Simulation summary

low-cristobalite SiO2(101) carrying 4.9 single (Q³) SiOH groups per 100 Å², reaction O-Zr(C5H5)(OH)2* + H2O → O-Zr(OH)3* + CpH (co-reactant's ligand exchange; following O-H* + ZrCp(NMe2)3 → O-Zr(C5H5)(NMe2)2* + HNMe2 and then O-Zr(C5H5)(NMe2)2* + H2O → O-Zr(C5H5)(NMe2)(OH)* + HNMe2 and then O-Zr(C5H5)(NMe2)(OH)* + H2O → O-Zr(C5H5)(OH)2* + HNMe2; the grafted Zr is bonded to one O of the surface), cell area 1.63 nm²; rev-vdW-DF2//r2SCAN+rVV10 (remark: r2SCAN+rVV10 missed its lab check on barriers; a higher saddle may lie on the way; a lower path may exist); activation energy from the adsorbed state: 0.97 eV; ETS relative to the separated reactants: 0.29 eV; E(TS) − E(adsorbed products): 0.51 eV; overall activation energy (maximum energy increase from any state to any later state, including desorption): 0.97 eV